DFT results

Compound, Space group, Case, Functional, Remark, Result
LiF, Fm-3m, +1% uniaxial strain along [001], r²SCAN, doubtful, hole conductivity effective mass (directional harmonic mean) 2.284 m_0
halite (NaCl), -, under biaxial strain of +0.75% in the (001) plane, LDA, -, lowest optical phonon frequency at Γ (imaginary shown as negative) 183.1 cm^-1
SrGaSiH, P3m1, +2% biaxial strain in the (0001) plane, PBEsol, -, "C44 43.38 GPa; strain energy 7.315 meV per atom; isotropic Poisson ratio (VRH) 0.158; vL (polycrystal) 5.012 km/s; speed of sound (shear waves, polycrystal) 3.194 km/s; Debye temperature from elastic constants 395.6 K"
rock-salt SrTe, Fm-3m, +2.4% biaxial strain in the (110) plane, LDA, -, hole conductivity effective mass (directional harmonic mean) 0.309 m_0; strain energy 9.406 meV per atom; avg. in-plane stress (+ = tension) 1.730 GPa
fluorite-type LaH2, Fm-3m, under biaxial strain of +3% in the (001) plane, SevenNet-0 (machine-learned potential), without LO-TO splitting, maximum zone-center phonon frequency (no LO-TO splitting) 701 cm^-1
layered LiRhO2, -, -, PBEsol, -, incompressibility 131 GPa
zincblende AlAs, F-43m, "uniaxial strain ∥ [001]: +1%, transverse dimensions constant", PBE+D3(BJ), -, hole conductivity effective mass (directional harmonic mean) 0.234 m_0; strain energy 0.779 meV per atom; tension-positive uniaxial stress 1.089 GPa
B1 CaS, -, -, PBEsol, -, effective mass of electrons 0.40 m_0